DFT results

Task: estimate the PBEsol on rescaled r2SCAN geometries result for the interstitial-interstitial B–C complex in Mo (molybdenum) (Im-3m) (supercell with 108 lattice sites) (remark: not checked against measurements; the interaction reaches far, so further shells and periodic images may matter; only an order of magnitude, with no vibrational entropy).
Answer: log₁₀ K_pair at 100 °C (dilute-limit equilibrium ratio of pair concentration to the product of isolated-solute concentrations, all per host atom) 6.1 and log₁₀ K_pair at 400 °C (dilute-limit equilibrium ratio of pair concentration to the product of isolated-solute concentrations, all per host atom) 3.6

Task: estimate the r²SCAN result for the Cu_Ru–Cu_Ru defect pair in Ru (ruthenium) (P63/mmc) (supercell with 96 lattice sites) (remark: not checked against measurements; only an order of magnitude, with no vibrational entropy).
Answer: log₁₀ K_pair at 100 °C (dilute-limit equilibrium ratio of pair concentration to the product of isolated-solute concentrations, all per host atom) 3.7 and log₁₀ K_pair at 400 °C (dilute-limit equilibrium ratio of pair concentration to the product of isolated-solute concentrations, all per host atom) 2.4

Q: What does RPBE on rescaled r2SCAN geometries give for the Ru_Al-N_i pair in Al (aluminum) (Fm-3m) (supercell with 108 lattice sites) (remark: not checked against measurements; may not be converged with the k-mesh; only an order of magnitude, with no vibrational entropy)?
A: The log₁₀ K_pair at 100 °C (dilute-limit equilibrium ratio of pair concentration to the product of isolated-solute concentrations, all per host atom) is 1.4 and the log₁₀ K_pair at 400 °C (dilute-limit equilibrium ratio of pair concentration to the product of isolated-solute concentrations, all per host atom) is 1.2.